DFT results

We ran r2SCAN+D4 on 2H-MoS2 in P63/mmc and found that its computed energy gap of a single layer in vacuum is 1.74 eV. We ran r2SCAN+U on TiCl3 in P-1 and found that its theoretical density is 2.49 g/cm3 and its energy relative to competing phases is -104 meV/atom. In experiments on TiCl3 (hexagonal), the density is 2.64 g/cm³ (298 K). We ran DFT (r2SCAN) on Ir2RuB2 in P-6m2 and found that its magnetic moment per atom is 0.00 Bohr magnetons per atom. When CaY4ON4 in I4/mmm is calculated with hybrid DFT (HSE06), the computed direct gap E_g^dir is 1.34 eV.